DFT results

transition-state theory on r²SCAN+rVV10 gives (cyclopentadienyl)tris(dimethylamido)hafnium adsorbed on a full inhibitor layer of thiophene (bound by thiophene → C4H4S*; 2.7 per nm²) on clean W(110) surface (1.48 nm² surface unit cell, gas-phase pressure of 10 Pa) (remark: not checked against measurements; with estimated vibrations) a log10 of the fractional coverage of physisorbed or chemisorbed intact molecules in equilibrium with the gas at 250 °C, not counting reactions of -6.2.

transition-state theory on rev-vdW-DF2//r²SCAN+rVV10 predicts that tetrakis(ethylmethylamido)hafnium adsorbed on a full inhibitor layer of butylphosphonic acid (bound by BuPO3H2 → PC4H10O3* + ½ H2; 5.4 per nm²), less one molecule per cell, on clean Cu(111) surface (1.48 nm² surface unit cell, gas-phase pressure of 10 Pa) (remark: not checked against measurements; the reference layer relaxed to a lower form; with estimated vibrations) has a log10 of the fractional coverage of physisorbed or chemisorbed intact molecules in equilibrium with the gas at 250 °C, not counting reactions of -12.2.

transition-state theory on optB88-vdW//r²SCAN+rVV10 gives bis(cyclopentadienyl)dihydridomolybdenum adsorbed on a full inhibitor layer of (dimethylamino)trimethylsilane (bound by SiMe3(NMe2) + H* → SiC3H9* + C2H7N; 2.8 per nm²), less one molecule per cell, on non-crystalline SiO2 with 4.1 surface OH groups per square nanometer (1.45 nm² surface unit cell, gas-phase pressure of 10 Pa) (remark: not checked against measurements; one patch of a glass that a learned potential made; the slab has a lower form; with estimated vibrations) a log10 of the fractional coverage of physisorbed or chemisorbed intact molecules in equilibrium with the gas at 250 °C, not counting reactions of -5.0.

transition-state theory on ωB97M-V//r²SCAN+rVV10 gives Mo(CO)6 adsorbed on a full inhibitor layer of acetic acid (bound by AcOH + OH* → C2H3O2* + H2O; 5.4 per nm²) on non-crystalline Al2O3 with 7.2 surface OH groups per square nanometer (1.11 nm² surface unit cell, gas-phase pressure of 10 Pa) (remark: not checked against measurements; one patch of a glass that a learned potential made; the reference layer relaxed to a lower form; the slab has a lower form; with estimated vibrations) a log10 of the fractional coverage of physisorbed or chemisorbed intact molecules in equilibrium with the gas at 250 °C, not counting reactions of -7.2.

transition-state theory on optB88-vdW//r²SCAN+rVV10 predicts that (tert-butyl)(dimethylamino)dimethylsilane adsorbed on clean Ru(0001) surface (1.01 nm² surface unit cell, gas-phase pressure of 10 Pa) (remark: not checked against measurements) has a log10 of the fractional coverage of physisorbed or chemisorbed intact molecules in equilibrium with the gas at 250 °C, not counting reactions of -5.9.

transition-state theory on ωB97M-V//r²SCAN+rVV10 gives HfI4 adsorbed on a full inhibitor layer of acetic acid (bound by AcOH + OH* → C2H3O2* + H2O; 6.7 per nm²) on non-crystalline HfO2 with 6.7 surface OH groups per square nanometer (1.19 nm² surface unit cell, gas-phase pressure of 10 Pa) (remark: not checked against measurements; one patch of a glass that a learned potential made; with estimated vibrations) a log10 of the fractional coverage of physisorbed or chemisorbed intact molecules in equilibrium with the gas at 250 °C, not counting reactions of 0.0.

transition-state theory on HSE06-D3(BJ)//r²SCAN+rVV10 gives tricarbonyl(2,3-dimethylbutadiene)ruthenium adsorbed on Si(100)-(2×1) with H-Si-Si-H surface dimers (one H per dimer atom) (1.18 nm² surface unit cell, gas-phase pressure of 10 Pa) (remark: not checked against measurements) a log10 of the fractional coverage of physisorbed or chemisorbed intact molecules in equilibrium with the gas at 250 °C, not counting reactions of -8.2.

transition-state theory on r²SCAN+rVV10 predicts that H2O adsorbed on a full inhibitor layer of (dimethylamino)trimethylsilane (bound by SiMe3(NMe2) → SiC5H14N* + ½ H2; 2.0 per nm²) on clean Mo(110) surface (1.54 nm² surface unit cell, gas-phase pressure of 10 Pa) (remark: this method missed its lab check on layers' densities and losses; includes a rearrangement of the surface) has a log10 of the fractional coverage of physisorbed or chemisorbed intact molecules in equilibrium with the gas at 250 °C, not counting reactions of -7.8.

transition-state theory on HSE06-D3(BJ)//r²SCAN+rVV10 gives tricarbonyl(trimethylenemethane)ruthenium adsorbed on a full inhibitor layer of butanethiol (bound by BuSH + OH* → C4H9S* + H2O; 2.7 per nm²) on non-crystalline TiO2 with 4.1 surface OH groups per square nanometer (1.46 nm² surface unit cell, gas-phase pressure of 10 Pa) (remark: not checked against measurements; one patch of a glass that a learned potential made; with estimated vibrations) a log10 of the fractional coverage of physisorbed or chemisorbed intact molecules in equilibrium with the gas at 250 °C, not counting reactions of -6.5.

transition-state theory on rev-vdW-DF2//r²SCAN+rVV10 predicts that bis(tert-butylimido)bis(dimethylamido)molybdenum adsorbed on AlN(0001) with 3/4 ML NH2 and 1/4 ML NH3 on the top-layer Al atoms (1.00 nm² surface unit cell, gas-phase pressure of 10 Pa) (remark: not checked against measurements; crowded by its periodic images; the polar slab has an unscreened field) has a log10 of the fractional coverage of physisorbed or chemisorbed intact molecules in equilibrium with the gas at 250 °C, not counting reactions of -7.4.

transition-state theory on optB88-vdW//r²SCAN+rVV10 predicts that bis(ethylcyclopentadienyl)ruthenium adsorbed on a full inhibitor layer of 1,2,4-triazole (bound by triazole + NH2* → C2H2N3* + NH3; 3.4 per nm²), less one molecule per cell, on amorphous Si3N4, surface groups: 4.3 NH2/nm² + 4.3 NH/nm² (1.16 nm² surface unit cell, gas-phase pressure of 10 Pa) (remark: not checked against measurements; one patch of a glass that a learned potential made; the slab has a lower form; with estimated vibrations) has a log10 of the fractional coverage of physisorbed or chemisorbed intact molecules in equilibrium with the gas at 250 °C, not counting reactions of -2.1.

transition-state theory on r²SCAN+rVV10 predicts that BCl3 adsorbed on p(2×2) asymmetric-dimer structure of clean Ge(100) (1.28 nm² surface unit cell, gas-phase pressure of 10 Pa) (remark: the adsorbed molecule has a nearly broken bond) has a log10 of the fractional coverage of physisorbed or chemisorbed intact molecules in equilibrium with the gas at 250 °C, not counting reactions of -2.9.